Simulation summary

RuScAu2O6 (C2) | r2SCAN | magnetic moment: 0.00 Bohr magnetons per atom
Al4As2Se3 (Cc) | r²SCAN+rVV10 | magnetic moment: 0.00 Bohr magnetons per atom
Be2GeO4 (I-42d) | r2SCAN | magnetic moment: 0.00 Bohr magnetons per atom
BaSc2O4 (Fd-3m) | PBEsol | magnetic moment: 0.00 Bohr magnetons per atom
ScMnF7 (Imma) | r²SCAN+U | magnetic moment: 0.00 Bohr magnetons per atom
SrGePN3 (P3121) | r2SCAN | magnetic moment: 0.00 Bohr magnetons per atom
InSc2N3 (C2/m) | r2SCAN | magnetic moment: 0.00 Bohr magnetons per atom
WInN3 (Cmme) | r2SCAN | magnetic moment: 0.00 Bohr magnetons per atom
CoMn (P4/nmm) | r2SCAN | magnetic moment: 0.00 Bohr magnetons per atom
GaSi3N5 (P63/mmc) | r2SCAN | magnetic moment: 0.00 Bohr magnetons per atom
VRhS3 (Pna21) | r²SCAN+rVV10 | magnetic moment: 0.40 Bohr magnetons per atom
BaLiB8 (P4/nmm) | r2SCAN | magnetic moment: 0.00 Bohr magnetons per atom
TiRbF4 (P4/nmm) | r2SCAN | magnetic moment: 0.00 Bohr magnetons per atom
Fe3Ga5O12 (P-3m1) | r2SCAN | magnetic moment: 0.00 Bohr magnetons per atom
ScNiSe (P-3m1) | r²SCAN+rVV10 (remark: the magnetic order is undecided) | magnetic moment: 0.00 Bohr magnetons per atom
TaAsTe (Immm) | r2SCAN | magnetic moment: 0.00 Bohr magnetons per atom
full-Heusler MnRh2Ge | r2SCAN | magnetic moment: 1.25 Bohr magnetons per atom [measured: saturation moment per atom 1.16 μB (L2_1 Heusler)]
ZrSr3Se5 (C2/c) | r2SCAN | magnetic moment: 0.00 Bohr magnetons per atom
WHfBaO6 (Cmmm) | r2SCAN | magnetic moment: 0.00 Bohr magnetons per atom
W2K4OCl10 (I4/mmm) | r²SCAN+U+rVV10 | magnetic moment: 0.00 Bohr magnetons per atom
Bi4Zn3Yb3 (I-43d) | r2SCAN | magnetic moment: 0.00 Bohr magnetons per atom
BaV3P2O8F2 (C2) | r²SCAN+U | magnetic moment: 0.00 Bohr magnetons per atom
Sn4Hf3Ni4Ac4F8 (P-3m1) | HSE06 | magnetic moment: 0.00 Bohr magnetons per atom
UMnO4 (Imma) | r²SCAN+U | magnetic moment: 0.83 Bohr magnetons per atom
GaAlAsP (R3m) | r2SCAN | magnetic moment: 0.00 Bohr magnetons per atom
SnAlFe2 (P4/nmm) | r2SCAN (remark: the magnetic order is undecided) | magnetic moment: 1.22 Bohr magnetons per atom
AlTaOs2 (P4/mmm) | r2SCAN | magnetic moment: 0.00 Bohr magnetons per atom
TaAlO4 (I41md) | HSE06 | magnetic moment: 0.00 Bohr magnetons per atom
InCu5O4 (P21/c) | r²SCAN+rVV10 | magnetic moment: 0.00 Bohr magnetons per atom
Mn8Ti3Zr (P3m1) | PBEsol | magnetic moment: 0.00 Bohr magnetons per atom
MgNi2Bi (P-3) | r²SCAN+rVV10 (remark: the magnetic order is undecided) | magnetic moment: 0.19 Bohr magnetons per atom
SnFe2VTaSb (P-4m2) | r2SCAN | magnetic moment: 0.17 Bohr magnetons per atom